* wurtzite GaN doped with 33.3% Dy on the cation sites, zero stress, single Ga32Dy16N48 SQS, monodomain state: hybrid DFT (HSE06) (remark: not checked against measurements) 33 component of the piezoelectric stress tensor e 1.67 C/m2, 31 component of the piezoelectric stress tensor e -0.61 C/m2, 15 component of the piezoelectric stress tensor e -0.32 C/m2, e31,f -1.48 C/m2
* initially clean rutile SnO2(110) with 7.0 O atoms per nm² each replaced by 2 Cl atoms, removal of one surface atom as SnCl4(g), periodic surface cell, 1.29 nm² in area: rev-vdW-DF2//r2SCAN+rVV10 (remark: not checked against measurements; a rebuilt layer, which a real surface needn't reach; an upper bound; sensitive to the slab's thickness) minimum removal energy over the sites sampled, any ligands coming from the surface 0.14 eV
* rutile TiO2 with 2 Lu for Ti and 1 O vacancy in 16 formula units, lowest arrangement found, stress-free, space group P1: DFT (PBEsol) (remark: not checked against measurements; the rutile cell can't hold a distortion that may lower it) lowest Γ-point optical phonon frequency (47-atom cell, no LO-TO splitting) 34 1/cm, frequency of the highest zone-center optical mode (47 atoms per cell, no LO/TO splitting) 830 1/cm
* sapphire (Al2O3), C substituting for O next to N substituting for O, charge +2, spin 1/2, about C1 symmetry, nucleus: C with 1 N at 1.41 Å, 1 O at 1.49 Å and 3 Al at 2.14 to 2.26 Å, part of the defect and with the most spin: hybrid DFT (HSE06) principal ¹³C hyperfine coupling constant of smallest magnitude 27.1 MHz, ¹³C hyperfine tensor eigenvalue with the second-largest absolute value 30.5 MHz, largest-magnitude principal value of the ¹³C hyperfine tensor 211 MHz, part of the ¹³C hyperfine constant a_iso due to core-electron spin polarization -68.3 MHz
* amorphous phase of In-Ga-Zn-O with 1:1:2 cation stoichiometry, O atom (neighbours Zn at 1.95 Å (which has 3 O), Zn at 1.98 Å (3 O), In at 2.18 Å (6 O), In at 2.23 Å (5 O); 2.84 Å from the defect) at an O vacancy (charge +1; the missing O was bonded to 1 In, 1 Ga and 2 Zn; nearest metals Zn at 1.9 Å, Zn at 1.9 Å, In at 2.2 Å, Ga at 2.9 Å and Ga at 3.6 Å): HSE06 on r2SCAN geometries (remark: not checked against measurements; a learned potential made the glass; it may ionize in a larger cell; this form is never the stable one in HSE06) one-third of the trace of the ¹⁷O hyperfine tensor -63.8 MHz, oxygen-17 principal hyperfine parameter A of smallest magnitude -53.5 MHz, principal ¹⁷O hyperfine coupling constant of intermediate magnitude -53.8 MHz, oxygen-17 principal hyperfine parameter A of largest magnitude -84.2 MHz
* α-quartz SiO2, Ga substituting for Si next to N substituting for O, charge -1, spin 1/2, about C1 symmetry, nucleus: N with 1 Si at 1.69 Å and 1 Ga at 1.87 Å, part of the defect and with the most spin: r2SCAN on HSE06 geometries (remark: in a test radical the isotropic part was over 25% off the all-electron value) isotropic part of the nitrogen-14 hyperfine tensor 49.8 MHz, nitrogen-14 anisotropic hyperfine parameter (A∥ − a)/2 40.3 MHz
* In in place of one Al atom in the top plane of the Al/Co-terminated CoAl(110) surface: r2SCAN+rVV10 on rescaled rev-vdW-DF2 geometries (remark: the same calculation in rev-vdW-DF2 missed its lab check on pure metals; the slab may have a lower magnetic state) substitution energy of In for Al (In referenced to gas-phase InH3 minus 3/2 H2, Al to solid Al) -1.57 eV, segregation energy relative to the equivalent site 4.1 Å below the surface (negative if this site is favored) -1.83 eV
* the gas-phase reaction Pb(OH)2 → Pb(OH) + OH: a collision-limit estimate on ωB97M(2)//PBE0-D3(BJ) (remark: not checked against measurements) log10 k∞ (s⁻¹), upper bound, 200 °C -19.4, log10 k∞ (s⁻¹), upper bound, 300 °C -13.0, log10 k∞ (s⁻¹), upper bound, 400 °C -8.5
* Sc dopant on the Hf site at the 180° (100) domain wall in orthorhombic Pca2_1 HfO2, with the tetragonal pattern reversed and the polar layers in register, charge -1, defect at (0, 0, 0) of the non-polar parent's cell, one defect per 51 Å² of wall: PBEsol on r2SCAN+rVV10 geometries (remark: not checked against measurements; uncorrected for its images' field, which can attract the wall) energy of attraction between the defect and the domain wall (negative if they repel) 0.086 eV, magnitude of ΔE between the domains on either side of the wall 0.000 eV
* bare Co(0001), reaction MoO2Cl2 → MoO2Cl* + Cl* at a full inhibitor layer of aniline (bound by aniline → C6H6N* + ½ H2; 2.0 per nm²), 1.47 nm² cell, gas at 10 Pa: transition-state theory on rev-vdW-DF2//r2SCAN+rVV10 (remark: not checked against measurements; a higher saddle may lie on the way; from a constrained structure, not a true saddle; the inhibitors move aside, over an unknown barrier; the product can fall back, so it assumes a further step that takes 1 s; with estimated vibrations) log10 of the site-normalized net reaction rate in s⁻¹ at 250 °C, with competing channels neglected 4.2, log10 of the site-normalized net reaction rate in s⁻¹ at 400 °C, with competing channels neglected 3.9, log10 of the site-normalized net reaction rate in s⁻¹ at 550 °C, with competing channels neglected 1.0
* SiHF(ads) on Rh(211): RPBE//rev-vdW-DF2 (remark: the same calculation in rev-vdW-DF2 missed its lab check; some starts fell apart, so it may be short-lived) formation energy referenced to gas-phase HF, SiH4 and H2 -2.48 eV
* a shorted capacitor of polar (Pca21) ZrO2 (001) between RhAl(110) electrodes, 8 cation planes thick, CsCl-type RhAl strained to fit the film, abrupt single-domain model, polarization counted from cubic fluorite: r2SCAN+rVV10 (remark: not checked against measurements) ratio of the out-of-plane polarization in the middle of the film to that of the bulk 111 %
* bare W(110), reaction Hf(NO3)4 → HfN4O12* (with its ring open) at a full inhibitor layer of butanethiol (bound by BuSH → C4H9* + S* + ½ H2; 2.7 per nm²), 1.48 nm² cell: r2SCAN+rVV10 (remark: not checked against measurements; a product has no bond to the surface, and might desorb; other bonds change too) reaction energy before product desorption, relative to the separated reactants -5.85 eV
* silicon (100) surface, 2×1 dimer reconstruction, with one hydrogen atom on each dimer atom, reaction butanal → C4H8O(H)* (in which the surface's Si-H bond parts, with what it took from the surface in brackets), 1.18 nm² of surface per supercell: r2SCAN+rVV10 dTS(O–Si) of the bond formed in the reaction 2.17 Å, dTS(C–H) of the bond formed in the reaction 1.44 Å, dTS(Si–H) of the bond cleaved in the reaction 1.62 Å, lower bound on the imaginary frequency of the transition state 536 1/cm
* Mg at the Rh/TiN coincidence phase boundary with (111) planes facing each other and Ti-terminated TiN, 1 solute per 1.00 nm², 16:13 surface unit cell match, twist angle 13.9°, TiN strain -0.4% and -0.4%: RPBE (remark: the same calculation in r2SCAN missed its lab check; an idealized interface, with no sites tried inside the TiN; the conductor would break within itself first) Rice-Wang change in work of separation per solute atom, solute on the Rh fracture surface (negative if embrittling) -0.50 eV
* bare platinum(111), reaction HfCp2Cl2 → Hf(C5H5)Cl2* + C5H5* (HfCp2Cl2 = dichlorobis(cyclopentadienyl)hafnium), at a gas pressure of 10 Pa, in a 1.07 nm² simulation cell: transition-state theory on rev-vdW-DF2//r2SCAN+rVV10 (remark: this method missed its lab check on sticking probabilities; a lower, reacted state exists; its electronic state is in doubt; the saddle covers only part of the step; the saddle may be that of another motion; with estimated vibrations) log10 of the site-normalized net reaction rate in s⁻¹ at 150 °C, with competing channels neglected 4.1, log10 of the site-normalized net reaction rate in s⁻¹ at 250 °C, with competing channels neglected 4.1, log10 of the site-normalized net reaction rate in s⁻¹ at 350 °C, with competing channels neglected 4.0, log10 of the site-normalized net reaction rate in s⁻¹ at 450 °C, with competing channels neglected 3.8
* amorphous phase of In-Ga-Zn-O with 5:1:3 cation stoichiometry, In atom (bonded to 6 O; 3.79 Å from the defect) at an O vacancy (charge +2; the missing O was bonded to 3 In and 1 Zn; nearest metals In at 2.3 Å, In at 2.7 Å, Zn at 2.7 Å, In at 2.8 Å and In at 3.4 Å): DFT (r2SCAN) (remark: not checked against measurements; a learned potential made the glass; includes a lasting rearrangement of the glass; without the cell's charged background, about 0.2 eV higher per unit of positive charge; with the core hole its sign may differ) In 1s BE shift (initial state only) vs. mean In BE of the defect-free film 0.06 eV, change in the atom's initial-state In 1s binding energy on introducing the defect -0.13 eV
* amorphous form of InGaZnO4, Zn atom (bonded to 4 O; to 5 O without the defect; 3.93 Å from the defect) at an O vacancy (charge +2; the missing O was bonded to 2 In and 1 Zn; nearest metals In at 2.0 Å, In at 2.1 Å, Zn at 2.8 Å, Zn at 3.5 Å and Ga at 3.6 Å): LAK on r2SCAN geometries (remark: such values missed their lab check; a learned potential made the glass; includes a lasting rearrangement of the glass) ⁶⁷Zn C_Q -34.3 MHz
* a Ga dangling bond (backed by three N) near the interface of Al2SiO5 on GaN(0001), 0.9 Å into the GaN from interface 1, the Ga face, (0001), of GaN against Al2SiO5, total charge 0, reaction: Ga• + H2 → Ga-H + H: HISS (remark: one path at one site in one model; the end was held apart, and is no minimum; the released atom ends up bonded, not free; not checked against measurements) energy change from the isolated neutral dangling bond and gaseous H2 to the final state 1.49 eV
* elementary step Ti(CH2)Cl3* → TiCl3* + CH2* over the Si termination of C49-TiSi2(021) indexed with a < c < b: harmonic transition-state theory on rev-vdW-DF2 (remark: this method missed its lab check on barriers) 200 °C forward rate constant, log10(k/s⁻¹) 7.7, 300 °C forward rate constant, log10(k/s⁻¹) 8.5, 400 °C forward rate constant, log10(k/s⁻¹) 9.1
* CuAl2 (I4/mcm), randomly distributed Al vacancies, 2.9 defects per 100 lattice sites, i.e. 4% of the Al sublattice: r2SCAN on PBEsol geometries Fermi-level DOS per atom 0.34 states/(eV atom)
* pair of neutral Kr and Cd atoms in vacuum, putative electronic ground state: scalar-relativistic r2SCAN HOMO eigenvalue at an interatomic distance of 3.5 Å -5.68 eV
* Ag single atom on free-standing 1L 1H-MoS2 with an opposite-face S divacancy at minimum separation, at 2% biaxial tensile strain: RPBE on r2SCAN+rVV10 geometries (remark: not checked against measurements) penetration barrier through the sheet from the landing site 3.27 eV
* reaction in water of the H2PO4⁻ anion with the silicon nitride model compound Si(OH)3-NH2 to break the Si–N bond, extra explicit waters: 3, etchant: 1 M, mechanism: associative: ωB97M-V/SMD//B3LYP-D4 (remark: this method missed its lab check; ωB97M-V's Si-N barriers are far below those from measured etch rates) Δ‡G at 25 °C (greatest increase from the reactants or any preceding local minimum) 26.6 kJ/mol, log10 of the pseudo-first-order Eyring rate constant per bond in s⁻¹ at 25 °C and 1 mol/L etchant 8.1